Simulation summary

RPBE gives H diffusion along the Σ7 (21-30)[0001] symmetric tilt grain boundary in hcp Ru (remark: the same calculation in r2SCAN missed its lab check) a ΔE for moving the solute from its most stable bulk Ru site to the segregation site (negative = downhill) of -0.27 eV.